Simulation summary

Crystal & Space group & Method & DMC cohesive energy [eV/atom] & lab value \\
\hline
Al2 As2 Ca1 O7 & No. 155 & diffusion Monte Carlo on cohesion (with LDA's fixed nodes) & 5.37 & - \\
Cs1 H1 O5 Si2 & No. 12 & diffusion Monte Carlo on cohesion (with LDA's fixed nodes) & 5.55 & - \\
H5 I1 O6 & No. 14 & diffusion Monte Carlo on cohesion (with LDA's fixed nodes) & 3.07 & - \\
I6 K1 Li2 Y1 & No. 146 & diffusion Monte Carlo on cohesion (with LDA's fixed nodes) & 3.20 & - \\
BaBe2N2 & I4/mcm & diffusion Monte Carlo on cohesion (with LDA's fixed nodes) & 4.77 & - \\
Ba2 C1 Cl2 N2 & No. 12 & diffusion Monte Carlo on cohesion (with LDA's fixed nodes) & 5.21 & - \\
Ba1 F12 P2 & No. 115 & diffusion Monte Carlo on cohesion (with LDA's fixed nodes) & 4.41 & - \\
K8 Sb2 Se1 & No. 156 & diffusion Monte Carlo on cohesion (with LDA's fixed nodes) & 2.03 & - \\
Ca2 F2 O2 & No. 12 & diffusion Monte Carlo on cohesion (with LDA's fixed nodes) & 4.97 & - \\
Mg1 N2 Zr1 & No. 141 & diffusion Monte Carlo on cohesion (with LDA's fixed nodes) & 5.888 & - \\
Ba3 O6 Y2 & No. 139 & diffusion Monte Carlo on cohesion (with LDA's fixed nodes) & 6.11 & - \\
O4 Se1 Te1 & No. 46 & diffusion Monte Carlo on cohesion (with LDA's fixed nodes) & 3.43 & - \\
ordered MgSe$_{0.5}$S$_{0.5}$ & No. 115 & diffusion Monte Carlo on cohesion (with LDA's fixed nodes) & 3.72 & - \\
NaCl-type BaTe & - & diffusion Monte Carlo on cohesion (with LDA's fixed nodes) & 4.284 & cohesive energy = 707 kJ/mol (heats of formation) \\
As3 Sb1 Te6 & No. 11 & diffusion Monte Carlo on cohesion (with LDA's fixed nodes) & 2.509 & - \\
O1 Sr1 & No. 221 & diffusion Monte Carlo on cohesion (with LDA's fixed nodes) & 4.79 & O1 Sr1 (Fm-3m): cohesive energy = 5.2 eV per atom (atomization enthalpy at 298 K, from measured heats, thermochemical cycle) \\
Li2SrSiSe4 & I-42m & diffusion Monte Carlo on cohesion (with LDA's fixed nodes) & 3.88 & - \\
Ca4 H5 N1 & No. 71 & diffusion Monte Carlo on cohesion (with LDA's fixed nodes) & 3.09 & - \\
Ca3 P1 Sb1 & No. 221 & diffusion Monte Carlo on cohesion (with LDA's fixed nodes) & 3.41 & - \\
BaGe6N8 & Imm2 & diffusion Monte Carlo on cohesion (with LDA's fixed nodes) & 4.66 & - \\
H3 N1 & No. 198 & diffusion Monte Carlo on cohesion (with LDA's fixed nodes) & 3.34 & - \\
PbFCl-type BaBrF & - & diffusion Monte Carlo on cohesion (with LDA's fixed nodes) & 4.86 & - \\
H1 K1 O5 Si2 & No. 12 & diffusion Monte Carlo on cohesion (with LDA's fixed nodes) & 5.53 & - \\
PbFCl-type CaClF & - & diffusion Monte Carlo on cohesion (with LDA's fixed nodes) & 4.88 & - \\